## 3C-SiC, carbon on the silicon site paired with nitrogen substituting for carbon (C_Si–N_C), 3C polytype, charge 0, C3v symmetry, local vibrational mode: the only one, mostly of atoms other than the defect's C and N, 2-fold degenerate, in a phonon gap
DFT (r2SCAN) results
remark: its lab check passed, but had no case like this
ω_harm: 717 1/cm

## amorphous ternary oxide containing gallium and zinc in a mole ratio of 1 to 1, O atom (bonded to 2 Ga and 1 Zn at 1.84 to 2.03 Å), melt-quench model no. 4, without defects
LAK on r2SCAN geometries results
remark: such values missed their lab check; a learned potential made the glass
nuclear quadrupole coupling constant C_Q of ¹⁷O: 3.47 MHz

## chlorine-modified α-Al2O3(1-102) (6.6 O/nm² of the bare surface replaced, each by 2 Cl), lateral cell area of 1.22 nm²
RPBE//r2SCAN+rVV10 results
remark: a rebuilt layer, which a real surface needn't reach
surface-modification-induced change in vacuum level relative to the electrostatic potential at the slab center: 2.31 eV

## reaction Cu(hfac)(cod)* + H* → Cu(cod)* + Hhfac* on Al/Cu-terminated η2-CuAl(001) (axes b < c < a), Hhfac: hexafluoroacetylacetone (enol), cod: 1,5-cyclooctadiene, hfac: hexafluoroacetylacetonate
harmonic transition-state theory on r2SCAN+rVV10//rev-vdW-DF2 results
remark: the same calculation in rev-vdW-DF2 missed its lab check on barriers; a lower path, on which other bonds change too, may exist; the path's real top is probably higher; probably too high; only an estimate, as no saddle converged
log10 of the site-normalized backward rate constant in s⁻¹ at unit coverages, 300 °C: -1.4

## amorphous Al2O3/amorphous InGaZnO4 heterostructure, Zn atom (bonded to 5 O at 1.94 to 2.29 Å; 3.4 Å from the defect's centre; 0.5 Å into the amorphous InGaZnO4 from the interface) at C on O's site with added H (charge +5; 2.7 Å into the amorphous InGaZnO4 from the interface) in a stack
r2SCAN ΔSCF on HSE06 geometries results
remark: atoms' shifts narrowly missed their lab check; one small model of the interface; includes a wider rearrangement of the stack; atoms move off their sites
Zn 2p chemical shift from the average binding energy in the bulk-like region of the amorphous InGaZnO4 in the absence of the defect: 1.67 eV

## surface reaction MoO2Br2_ad → MoO2Br_ad + Br_ad on Si-terminated MoSi2(112) (tetragonal phase) in the presence of 7.3 coadsorbed H per nm², simulation cell of 1.24 nm² in the surface plane
harmonic transition-state theory on r2SCAN+rVV10//rev-vdW-DF2 results
remark: the same calculation in rev-vdW-DF2 missed its lab check on clean surfaces' barriers; the surface itself rearranges; the layer rearranges into a higher form than its reference, and a lower one may exist; the saddle has no imaginary mode on a rigid slab; may be too fast, as any rise to the separated fragments isn't counted
decadic logarithm of the forward rate coefficient in s⁻¹ at 200 °C: 1.6
decadic logarithm of the forward rate coefficient in s⁻¹ at 300 °C: 3.5
decadic logarithm of the forward rate coefficient in s⁻¹ at 400 °C: 4.8

## the reaction CH2CH* → C2H2* + H* on Si/Ti-terminated Ti5Si3(0001)
RPBE//rev-vdW-DF2 results
remark: not checked against measurements; the program warned about an electronic state
reaction energy with each species adsorbed separately: -1.84 eV

## hexagonal La2O3, vanadium substituting for lanthanum, spin magnetic moments of 2 and 3 μB in charge states 0 and -1, respectively
HISS results
remark: one vibration describes it poorly; from an extrapolated curve; such barriers missed their lab check, and real ones can be far lower
classical electron-capture energy barrier from the crossing of the configuration-coordinate curves, initial charge 0: 0.10 eV
Marcus barrier for conduction-band electron capture by the 0 charge state: 0.10 eV

## gas-phase dissociative electron attachment e⁻ + HfCp(NH2)2 → Hf(NH2)2 + Cp⁻
CCSD(T)//ωB97X-D3(BJ) results
remark: not checked against measurements; the spin-orbit correction may lower a closed shell slightly too much
thermochemical reaction threshold ΔE(0 K): 2.39 eV

## silicon dangling bond with two Si neighbors and one O neighbor, near the interface between Si(001) and HfSiO4, 0.7 Å into the Si from interface 1, the upper (001) face of Si against HfSiO4, total charge 0, reaction: Si• + H2O → Si-OH + H
LC-ωPBE results
remark: one path at one site in one model; the released atom ends up bonded, not free; more than one step, with one saddle converged; not checked against measurements
E_TS − E(DB⁰) − E(H2O, gas): 0.70 eV

## amorphous In-Ga oxide (In:Ga = 1:5), In atom (neighbours O at 2.03, 2.13, 2.21, 2.24, 2.36 and 2.43 Å; nearest metal Ga at 3.07 Å), defect-free, quenched sample 8
HSE06 ΔSCF on r2SCAN geometries results
remark: not checked against measurements; a learned potential made the glass
indium 3d core-level binding energy minus its mean value in the film without defects: 0.29 eV

## amorphous ternary oxide containing indium and gallium in a mole ratio of 1 to 1, O atom (bonded to 1 In and 2 Ga; 2.71 Å from the defect) at an O vacancy with one H 4.3 Å away (charge -1; as H on metal; the missing O was bonded to 1 In and 2 Ga; the metals nearest to the vacant site are Ga at 1.6 Å, Ga at 1.7 Å, In at 1.8 Å, Ga at 2.7 Å and Ga at 4.2 Å)
LAK on r2SCAN geometries results
remark: such values missed their lab check; a learned potential made the glass; metals trap two of the electrons, and in HSE06 such forms are almost never as stable as charge +1
nuclear quadrupole coupling constant C_Q of ¹⁷O: 5.79 MHz